Compound, Space group, Case, Method, Remark, Result, experiment
NiKSbO4, #8, "(100) facet, alternate slab termination", r2SCAN+U, may be polar, γ_surf 1.23 J m⁻², -
Hg2RbBr5, #11, -, "r2SCAN, of the electrons alone, at long wavelengths", -, linear birefringence 0.221; n 1.982, -
Zr3PbO4F6, #225, -, r2SCAN meta-GGA, -, average volume per atom 11.7 Å³ per atom, -
CdBa2Ge2O7, #113, -, HSE06 hybrid DFT, -, calculated minimum direct band gap 4.78 eV; calculated band gap in the presence of spin-orbit coupling 4.62 eV; density ρ 5.13 g/cm3; decomposition energy ΔE_d (compound minus competing phases) -19 meV per atom, -
AgMg4Ba, #51, -, r2SCAN meta-GGA, -, width of the spectral range with hyperbolic behavior 0.00 eV; C* (CIE L*C*h) 0.0; CIELAB L* 86; a* 0.00; b* value 0.0; minimum plasma energy over polarizations 2.46 eV, -
ZnK2Si2O6, #20, -, DD-r2SCANH with spin-orbit coupling, -, calculated VBM–CBM gap 8.32 eV, -
MnCu4Te4, #12, -, r2SCAN meta-GGA, -, G 18 GPa; modulus of elasticity in tension 49 GPa, -
V2Ni4O9, #165, -, r2SCAN+U, -, average volume per atom 9.7 Å³ per atom, -
InVO4, Cmcm, -, r2SCANh, -, calculated minimum direct band gap 4.55 eV; density ρ 4.73 g/cm3; decomposition energy ΔE_d (compound minus competing phases) -46 meV per atom, InVO4 (phase not stated): density 4.61 g/cm³ (crystalline phase)
theta-Al2O3, #12, -, HSE06 hybrid DFT, -, net magnetic moment μ 0.00 μB/atom, -
Be2Ac2O5, #15, -, HSE06 hybrid DFT, -, average volume per atom 12.2 Å³ per atom, -
In5Ni3Y2, #36, -, r2SCAN meta-GGA, -, G 33 GPa; modulus of elasticity in tension 89 GPa, -